Calculated properties

Sc2PCl in Fmmm, orthorhombic, under 3 GPa pressure / r²SCAN / longest distance from Cl to its first shell of neighbours 2.651 Å / change in volume -4.641 %
AlCl3 in C2/m, monoclinic, biaxial ε∥ = +1.5%, (001) plane / PBE+D3(BJ) / longest distance from Cl to its first shell of neighbours 2.344 Å / strain normal to the (001) plane -0.377 %
CuCsCl3 in C222_1, orthorhombic, biaxial ε∥ = -0.5%, (001) plane / GGA-PBEsol / longest distance from Cl to its first shell of neighbours 2.346 Å / strain normal to the (001) plane 0.226 %
α-MoCl3 in C2/m, monoclinic, biaxial ε∥ = -3.6%, (001) plane / rVV10 / longest distance from Cl to its first shell of neighbours 2.512 Å / strain normal to the (001) plane 2.338 %
ordered CsPbCl1.5Br1.5 in Pmmm, orthorhombic, +0.8% uniaxial deformation along [010] / GGA-PBEsol / longest distance from Cl to its first shell of neighbours 2.793 Å / mean transverse strain -0.087 %
Ce2Cl3Br3 in Pm, -1.2% uniaxial strain along [010] / GGA-PBE / longest distance from Cl to its first shell of neighbours 3.625 Å / mean transverse strain 0.720 %
La3Ga2Al2Cl in Cm, +0.8% uniaxial strain along [010] / GGA-PBEsol / longest distance from Cl to its first shell of neighbours 3.100 Å / mean transverse strain -0.181 %
AlTlMg2Cl8 in Cmmm, orthorhombic, under 0.5 GPa pressure / GGA-PBEsol / longest distance from Cl to its first shell of neighbours 2.502 Å / change in volume -7.649 %
GaCl2 in Pnna, orthorhombic / GGA-PBEsol / longest distance from Cl to its first shell of neighbours 2.192 Å
GaCuAsCl in Cc, monoclinic, +1.5% uniaxial deformation along [010] / GGA-PBE / longest distance from Cl to its first shell of neighbours 2.615 Å / mean transverse strain -0.504 %
HfCl4 in P2/c, monoclinic, +1% uniaxial deformation along [100] / PBE+D3(BJ) / longest distance from Cl to its first shell of neighbours 2.646 Å / mean transverse strain -0.289 %
Re2O4Cl5 in P1, triclinic / r2SCAN+rVV10 / longest distance from Cl to its first shell of neighbours 2.303 Å
La2NCl3 in Ibam, orthorhombic, biaxial ε∥ = -0.5%, (001) plane / GGA-PBEsol / longest distance from Cl to its first shell of neighbours 3.697 Å / strain normal to the (001) plane 0.256 %
As4P3Cl3 in Pc, monoclinic, biaxial ε∥ = +0.75%, (001) plane / PBE+D3(BJ) / longest distance from Cl to its first shell of neighbours 2.338 Å